a film of β-PbF₂(110) on tetragonal CaHI(001) was studied in r2SCAN+rVV10 with HSE06 band edges, where its valence band offset (film relative to the substrate) equals -0.66 eV.
cubic LiBr(100) with a hexagonal Si₃N₄(101̄0) overlayer was studied in r2SCAN+rVV10, where its ideal work of separation equals 1.20 J/m^2, its shortest film–substrate distance equals 1.88 angstrom and its interface dipole Δ equals 1.02 eV.
Within dielectric-dependent PBE0, a GaN channel with an a-Hf₂Y₂O₇ dielectric (remark: a learned potential made the glass) is found to have a calculated insulator band gap of 6.184 eV.
a film of cubic BeS(110) on cubic Sc₂O₃(110) was studied in r2SCAN+rVV10 with HSE06 band edges, where its valence band offset (film relative to the substrate) equals 2.02 eV and its conduction band offset (film relative to the substrate) equals 0.41 eV.
the TaNi₃/β-Ga₂O₃(001) contact was studied in r2SCAN meta-GGA, where its interfacial energy γ equals 1.84 J/m^2.
Within a dielectric-dependent hybrid + spin-orbit coupling, the interface of Ba₀.₅Pb₀.₅Hf₀.₂₅Ge₀.₇₅O₃ with KTaO₃, strained to KTaO₃ (001) is found to have a valence band offset (first layer relative to the second layer) of 0.648 eV, a calculated bandgap of the first layer of 3.186 eV and a calculated bandgap of the second layer of 3.775 eV.
Within r2SCAN+rVV10, P63/mmc MoSe2(0001) on R-3m BaSiF6(11-20) is found to have an ideal work of separation of 0.27 J/m^2, a shortest film–substrate distance of 3.02 angstrom and an interface dipole Δ of 0.01 eV.
P63mc BeO(10-10) on P-3m1 BaMg2P2(10-11) was studied in r2SCAN+rVV10 with HSE06 band edges, where its valence band offset (film relative to the substrate) equals -4.25 eV and its conduction band offset (film relative to the substrate) equals 3.58 eV.
Within r2SCAN meta-GGA, the NbB₂/BeTe(001) contact is found to have an interfacial energy γ of 1.39 J/m^2.
Within HSE06 hybrid DFT, a film of cubic CuBr(110) on tetragonal CuAlSe₂(110) (remark: this method missed its lab check) is found to have a valence band offset (film relative to the substrate) of 0.02 eV and a conduction band offset (film relative to the substrate) of -0.10 eV.
La-for-Co substitution at the CoSi₂/Si interface, CoSi₂(110) ∥ Si(110) (1.59×10¹⁴ per cm²) was studied in r2SCAN meta-GGA (remark: another sort of site lies lower; the contact is strongly strained; a lone dopant may differ; an idealized interface; this method failed its lab check), where its segregation energy from bulk CoSi₂ equals -2.56 eV.
Sc(0001) on In2O3(110) (bixbyite structure) was studied in r2SCAN+rVV10 with HSE06 band edges (remark: the interface didn't stay intact), where its electron Schottky barrier equals -0.65 eV.
Within r2SCAN meta-GGA, a Si channel with an a-Si₀.₇Ca₀.₃O₁.₇ dielectric (remark: a learned potential made the glass; this method failed its lab check) is found to have a density of the dielectric of 2.400 g cm⁻³ and a high-frequency dielectric constant of the insulator of 2.329.
Within r2SCAN with HSE06 band edges, Ir3W on amorphous ZrO2 (remark: a learned potential made the glass; doubtful) is found to have a hole Schottky barrier of 3.292 eV.
the TaSn₂/3C-SiC(110) contact was studied in r2SCAN meta-GGA, where its interfacial energy γ equals 2.44 J/m^2.
Within r2SCAN+rVV10, triclinic In₄Sn₃O₁₂(001) with a tetragonal BaSe₃(100) overlayer is found to have an ideal work of separation of 0.93 J/m^2, a shortest film–substrate distance of 1.82 angstrom and an interface dipole Δ of 0.02 eV.
Within r2SCAN+rVV10, monoclinic Ga₂O₃(100) with an orthorhombic AlInN₂(010) [wurtzite (10-10)] overlayer is found to have an ideal work of separation of 1.58 J/m^2, a shortest film–substrate distance of 1.97 angstrom and an interface dipole Δ of -0.26 eV.
Within r2SCAN with HSE06 band edges, the YGa₂/AlSb(001) contact (remark: this method failed its lab check) is found to have an electron Schottky barrier of 0.58 eV and a hole Schottky barrier of 0.99 eV.
GaSe(0001) [P6₃/mmc] with a hexagonal TaB₂(101̄2) overlayer was studied in r2SCAN+rVV10, where its shortest film–substrate distance equals 2.58 angstrom and its interface dipole Δ equals -0.48 eV.
a monolayer MoS₂ channel with an a-Hf₀.₈P₀.₂O₁.₈N₀.₂ dielectric was studied in r2SCAN meta-GGA (remark: a learned potential made the glass; this method failed its lab check), where its density of the dielectric equals 7.039 g cm⁻³ and its high-frequency dielectric constant of the insulator equals 3.594.
substitutional B on the Si site at the ScSi(010)/Si(001) interface (1.69×10¹⁴ per cm²) was studied in HSE06 hybrid DFT (remark: another sort of site lies lower; a nearly equal site gives another shift; the Fermi level reaches a band edge; a lone dopant may differ; an idealized interface; the same calculation in r2SCAN failed its lab check), where its electron injection barrier at the contact equals 0.12 eV and its φB,p equals 1.03 eV.
Within r2SCAN with HSE06 band edges, the PdSi/Si(111) contact, with N segregated at the interface (remark: this method failed its lab check) is found to have an electron Schottky barrier of 0.61 eV and a hole Schottky barrier of 0.51 eV.
Within r2SCAN+rVV10 with HSE06 band edges, monolayer BiOCl contacted by Rh(111) (remark: this method failed a lab check: a barrier's change between two contacts, against spectra) is found to have a hole Schottky barrier of 3.631 eV.
substitutional Al on the Si site at the PdSi(001)/Si(111) interface (1.3×10¹⁴ per cm²) was studied in HSE06 hybrid DFT (remark: an idealized interface; the same calculation in r2SCAN failed its lab check), where its electron injection barrier at the contact equals 0.75 eV and its φB,p equals 0.40 eV.